First-principles data

When YLu3Ag2O4 (Amm2) is calculated with r2SCAN-L (remark: doubtful: it includes the strain energy of another functional's geometry), the energy of mixing from Y2AgO2 and Lu2AgO2 in the I4/mmm structure is 1.199 meV/atom.